Computed values

HSE06 hybrid DFT gives cinnabar-type mercuric selenide a calculated bandgap of 1.4 eV. When HgSe (F-43m) is measured, the band gap is 0.0 eV (zero-gap material).
HSE06 hybrid DFT predicts that YbMnF$_6$ [P$\bar{1}$, triclinic] has a calculated bandgap of 3.3 eV.
r²SCAN+rVV10 predicts that C$_7$H$_{16}$AgB$_{11}$N$_4$ [P$\bar{1}$, triclinic] has a calculated bandgap of 4.6 eV.
r2SCAN meta-GGA predicts that Zr2Ni3Si4 [Cmce] has a calculated bandgap of 0.0 eV.